DFT results

formula & symmetry & functional & result \\
\hline
NbNiSi & P4/nmm & PBEsol & elastic stiffness coefficient c$_{33}$ 378.8 GPa; elastic stiffness coefficient c$_{44}$ 117.0 GPa; ħω_p (directional average) 4.109 eV; in-plane Drude plasma frequency 3.374 eV; bare c-axis plasma frequency ω$_p$,c 5.281 eV; direction-averaged ρλ 10.24 10⁻¹⁶ Ω m² \\
Mg$_5$Y$_3$ & I4/mmm & PBEsol & elastic stiffness coefficient c$_{33}$ 56.48 GPa; elastic stiffness coefficient c$_{44}$ 43.47 GPa; Hill-averaged Poisson ratio 0.255; polycrystalline longitudinal sound velocity 4.912 km/s; transverse sound velocity v$_t$ of the polycrystalline aggregate 2.817 km/s; Debye temperature from elastic constants 316.9 K \\